monoclinic Cl4 Ti1 [P2/c, No. 13] by PBE+D3(BJ) (remark: doubtful) => directionally averaged hole effective mass (harmonic mean) 1.326 m_0
orthorhombic Ca1 O6 Pb1 Sn2 [Amm2, No. 38], at 8 GPa by HSE06@PBE => calculated direct band gap 4.330 eV